Computed values

At the transition-state theory on ωB97M-V//r²SCAN+rVV10 level, the reaction Ru(tmm)(CO)3 → Ru(tmm)(CO)2* + CO (Ru(tmm)(CO)3 = tricarbonyl(trimethylenemethane)ruthenium) on fluorine-functionalized amorphous SiO₂ at a coverage of 4.1 F/nm² (10 Pa gas pressure, 1.45 nm² cell) (remark: r2SCAN+rVV10 missed its lab check on sticking probabilities; a lower path may exist; one patch of a glass that a learned potential made; the slab has a lower form) shows a log10 of the net turnover frequency in s⁻¹ at 150 °C, neglecting competing reactions of -15.1, a log10 of the net turnover frequency in s⁻¹ at 250 °C, neglecting competing reactions of -12.1, a log10 of the net turnover frequency in s⁻¹ at 350 °C, neglecting competing reactions of -10.1 and a log10 of the net turnover frequency in s⁻¹ at 450 °C, neglecting competing reactions of -8.6.